Simulation summary

According to HSE06 on r2SCAN geometries, a Ga atom (neighbours O at 1.85, 1.87 and 1.91 Å; H at 1.55 Å; nearest metal Ga at 3.09 Å; 1.55 Å from the defect) at interstitial H (charge -1; as H on metal; nearest metals Ga at 1.6 Å, Ga at 2.5 Å, Zn at 2.7 Å, Ga at 2.8 Å and Zn at 3.0 Å) in amorphous Ga-Zn-O with Ga:Zn = 1:1 (remark: such values missed their lab check; a learned potential made the glass; usually not the lowest form at this charge; includes a lasting rearrangement of the glass) has a ⁷¹Ga QCC (C_Q) of -23.7 MHz and an asymmetry parameter of the nuclear quadrupole interaction of 0.27.
At the LAK on r2SCAN geometries level, an O atom (bonded to 2 In and 2 Zn; to 2 In and 3 Zn without the defect; 2.59 Å from the defect) at an O vacancy (charge +2; the missing O was bonded to 1 In and 3 Zn; nearest metals Zn at 2.1 Å, Zn at 2.3 Å, In at 2.6 Å, Zn at 2.9 Å and Zn at 2.9 Å) in amorphous In-Zn-O with In:Zn = 1:2 (remark: such values missed their lab check; a learned potential made the glass) shows a C_Q (e²qQ/h) of ¹⁷O of -2.86 MHz.
At the rev-vdW-DF2 level, the elementary step (CH3)3CNH2* → CH3C(CH2)(CH3)NH2* + H* on PF3-covered Rh(111) with 3.0 preadsorbed PF3 per nm² (1.01 nm² surface supercell) (remark: this method missed its lab check on clean surfaces' barriers) shows an intrinsic activation energy of the surface step, from the adsorbed reactant of 0.81 eV and a change in transition-state energy from the clean surface, with both energies relative to the gas of -0.07 eV.
According to LAK on r2SCAN geometries, a Ga atom (bonded to 5 O at 1.88 to 2.11 Å) in amorphous In-Ga-O with In:Ga = 2:1 (defect-free, melt-quenched sample 6) (remark: such values missed their lab check; a learned potential made the glass) has a ⁷¹Ga QCC (C_Q) of -19.5 MHz.
According to r2SCAN on HSE06 geometries, a pair made of Be on the Ga site and In on the Ga site in β-gallia (charge +1, spin 1, on the Ga site with 4 O at a mean 1.84 Å and the Ga site with 6 O at a mean 2.00 Å, about C1 symmetry, nucleus: Be with 4 O at 1.60 to 1.76 Å, part of the defect, 1.76 Å from the atom with the most spin) has an A_iso(⁹Be) of 3.28 MHz, a dipolar hyperfine coupling constant T of ⁹Be (A∥ = a_iso + 2T) of 0.54 MHz, a quadrupole interaction constant eQV_zz/h for ⁹Be of -0.81 MHz and a net spin within the atom's Voronoi cell of -0.016 electrons.
At the CCSD(T)//ωB97X-D3(BJ) level, the gas-phase ion-pair formation e⁻ + Ru(MeCp)H → RuH⁺ + MeCp⁻ + e⁻ (remark: not checked against measurements; some of this molecule's thresholds have a large triples correction; a ground state's spin is unsure) shows a thermochemical reaction threshold ΔE(0 K) of 10.60 eV.
According to LDA on r2SCAN+rVV10 geometries, a short-circuited Pt(111)/wurtzite AlN(0001)/Pt(111) capacitor (8 cation planes thick, fcc Pt strained to fit the film, single domain, with 1/3 F added for each outermost cation at its top interface, polarized toward the top interface) (remark: the same calculation in HSE06 missed its lab check; an electrode reconstructed) has a conduction-band offset from the electrode Fermi level (P away from the interface) of 3.06 eV, an electron injection barrier at the electrode to which the polarization points of 2.50 eV, a φ_Bp at the interface where P points from the electrode into the film of 1.25 eV and a p-type SBH (polarization into the interface) of 1.80 eV.
According to DFT (r2SCAN), a freestanding 0.22-nm-thick (110)-oriented thin film of tetragonal Ru2Al3 (I4/mmm) (1-atomic-layer slab) (remark: magnetic here, unlike the bulk, perhaps spuriously) has a density of states at the Fermi level of 0.572 states/(eV atom).
At the harmonic transition-state theory on optB88-vdW//rev-vdW-DF2 level, the surface reaction AlHF2_ads → AlHF_ads + F_ads on single-crystal Ir(111) (remark: the same calculation in rev-vdW-DF2 missed its lab check on barriers; no saddle was found on the path) shows a log₁₀ of the surface reaction probability per collision from the gas phase at 300 °C of 0.0.
According to r2SCAN+rVV10//rev-vdW-DF2, loss of one H atom from adsorbed SiHI3 to the surface, forming SiI3* and H*, on Si-terminated Mo5Si3(110) (remark: not checked against measurements) has a reaction energy for separately adsorbed reactants and products of -1.46 eV.
At the DFT (r2SCAN) level, near-interface Hf_Ga in an a-HfO2/a-InGa3Zn2O8 stack (2.8 Å into the amorphous InGa3Zn2O8 from interface 1, at a site bonded to 4 O, Fermi level at the VBM of amorphous InGa3Zn2O8, against hcp Hf and α-Ga) (remark: one site in one model; includes a wider rearrangement of the stack; not converged with the cell's size; not checked against measurements) shows a formation energy (q = +1) of -5.70 eV.
At the r2SCAN+rVV10 level, the reaction Ge2H6(g) + H* → GeH3* + GeH4(g) (exchange with a surface group; the molecule's Ge atom gives one of its own H atoms to the leaving group, and takes the surface's) at a surface Sn atom next to Ge on Ge(001)-(2×1)-H surface (surface cell area 2.56 nm²) (remark: not checked against measurements; a lower path may exist) shows an activation energy with respect to the adsorbed reactant of 1.61 eV, an energy of the transition state above the separated reactants of 1.26 eV and an energetic span of the reaction path, desorption included (largest rise from any state to a later one) of 1.61 eV.
At the r2SCAN-D4//ωB97X-D3(BJ) level, the gas-phase protolysis Ir(acac)3 + CH3OH → Ir(CH3O)(acac)2 + Hacac (Hacac: acetylacetone (enol), acac: acetylacetonate) (remark: the same calculation in ωB97M-V missed its lab check on transition metals' reaction enthalpies) shows an enthalpy change from reactants to products at 298 K of 160.4 kJ mol⁻¹.
At the ωB97M-V/SMD//B3LYP-D4 level, the first transition state in the aqueous oxidation of the Si-Si bond of Si(SiH3)3-SiH3 (a cluster model of silicon) by H2O2 with NH3 (3 further explicit waters, etchant at 1 mol/L, its parts already together, multistep oxidation; at this point: Si-O forms) (remark: the vibrations don't confirm a saddle) shows a Wiberg bond index of the Si–Si bond to the leaving group of 0.97, an IAO charge on the central Si atom of -0.17 e and a partial charge on the leaving silicon from intrinsic atomic orbital analysis of 0.47 e.
According to HSE06 ΔSCF on r2SCAN geometries, a pair made of a vacancy on the O sublattice and the H interstitial in cubic yttrium(III) oxide (charge +1, atom: Y with 5 O at 2.19 to 2.30 Å and 1 H at 2.38 Å, 2.4 Å from the defect) (remark: such values missed their lab check, which had only other elements; the H fills the vacancy) has a ΔE_B(Y 3d) relative to the same site in the perfect lattice of 0.45 eV and an Y 3d BE shift referenced to the mean over Y sites in the pristine host of 0.42 eV.
At the hybrid DFT (HSE06) level, Al on Hf's site next to Ti on Hf's site in HfZrO4 (Pc) (polar orthorhombic phase, Hf and Zr in alternate (001) planes, charge -2, spin 1/2, about C1 symmetry, nucleus: Ti with 6 O at 1.98 to 2.19 Å, part of the defect and with the most spin) (remark: transition-metal guests' couplings missed their lab check; much of the isotropic part may be the PAW potential's error; the orbital term is left out, and may be large) shows an isotropic part of the ⁴⁷Ti hyperfine tensor of 42.3 MHz.
At the rev-vdW-DF2 level, the band of the Ga-O stretch of O bonded to Ga and Si (mixed with the Si-O stretch of O bonded to Ga and Si; symmetric Si-C stretch of CH3 bonded to Si; one mode per cell) at the reacting site after the step O-H* + SiMe3(NMe2) → O-SiMe3* + HNMe2 on InGaZnO4 (amorphous, surface OH: 6.9 nm⁻²) (1.2 nm² supercell) (remark: one small patch, and a learned potential made the glass; the product may have lower forms) shows a mean length of the bonds involved in the stretch of 1.789 angstrom.
According to hybrid DFT (HSE06), a pair made of Al on the Si site and S on the O site in alpha-quartz silicon dioxide (most stable configuration of each charge state) (remark: not checked against measurements) has a transition level ε(0/1-) measured from the VBM of 2.95 eV, a pressure coefficient of ε(0/-1) − E_V of 49 meV/GPa and a rate of change with pressure of E_C − E_T for the (0/-1) level of 56 meV/GPa.
According to hybrid DFT (HSE06), a pair made of Al on the B site and Be on the B site in hexagonal boron nitride (at the measured lattice, charge 0, spin 1/2, about C1 symmetry, nucleus: Al with 4 N at 1.75 to 2.03 Å, part of the defect, 1.79 Å from the atom with the most spin) (remark: the isotropic part lacks core polarization) has an aluminum-27 A-tensor principal value closest to zero of -25.6 MHz, an aluminum-27 A-tensor principal value ranked second by magnitude of -39.8 MHz and a largest-magnitude principal component of A(²⁷Al) of -40.6 MHz.
According to ωB97M-V/C-PCM//B3LYP-D4 with no outer waters and a literature proton hydration energy, aqueous dissociation ([Au(C2H5NO2)(OH)(H2O)2]^2+ = [Au(C2H4NO2)(OH)(H2O)]^+ + H2O + H^+) (ligand, in any protonation state: glycinate) (remark: the same calculation in ωB97M-V/SMD missed its lab check) has a pKa (25 °C) of -17.2.
At the PBEsol on HSE06 geometries level, a pair made of B on the Al site and Mg on the Al site in 2H-aluminum nitride (charge +1, spin 1, about Cs symmetry, nucleus: Al with 4 N at 1.86 to 1.90 Å, 1.9 Å from the atom with the most spin, mean of 2 alike) shows a ²⁷Al quadrupolar coupling constant of 3.48 MHz and a net spin within the atom's Voronoi cell of 0.005 electrons.
At the DD-PBE0 on HSE06 geometries level, B on Si's site next to Ti on Hf's site in HfSiO4 (I41/amd) (charge 0, spin 1/2, about Cs symmetry, nucleus: O with 1 Si at 1.62 Å, 1 Hf at 2.09 Å and 1 Ti at 2.26 Å, 2.67 Å from the atom with the most spin, mean of 2 alike) (remark: a lower, rearranged state exists) shows a ¹⁷O A_iso of -3.84 MHz, an anisotropic part b of the ¹⁷O hyperfine interaction (A∥ = a_iso + 2b) of -2.90 MHz, a ¹⁷O quadrupole coupling constant of 3.16 MHz and a net spin within the atom's Voronoi cell of 0.014 electrons.
At the PBEsol (partly with r2SCAN force constants) + T-matrix and Boltzmann transport level, the Ni interstitial in monoclinic zirconium oxide (defects of charge +2 at 1×10²⁰ cm⁻³, no scattering by free electrons or holes, mean over crystal directions) (remark: the same calculation in r2SCAN missed its lab check on dopants that give free carriers; the defect's scattering is probably a little low; the host's anharmonic force constants fit less well than usual) shows a κ_lat at 300 K with defect-induced IFC changes alone (defect mass set to zero) of 9.60 W m-1 K-1.
At the DFT (r2SCAN) level, Be on Ga's site next to S on As's site in CuAu-I ordered InGaAs2 (P-4m2) (In and Ga in alternate (001) planes (the real alloy is mostly random), charge 0, Cs symmetry, local vibrational mode: the 3rd highest of 3) shows a fraction of the mode's kinetic energy localized on the defect's Be atom of 0.85, a fractional contribution to the mode's kinetic energy from the largest contributor of 3 arsenic atoms 2.33 Å from the defect's beryllium of 0.04, a fractional contribution to the mode's kinetic energy from the 2nd largest contributor of 3 arsenic atoms 2.33 Å from the defect's beryllium of 0.03, a fraction of the mode's kinetic energy on an As atom 2.33 Å from the defect's Be (3rd largest fraction among 3 such atoms) of 0.03 and a polar angle θ of the displacement relative to c (defect Be) of 58 °.